DFT results

OsO2Cl2 in I4/mmm | rVV10 | theoretical band gap E_g 0.00 eV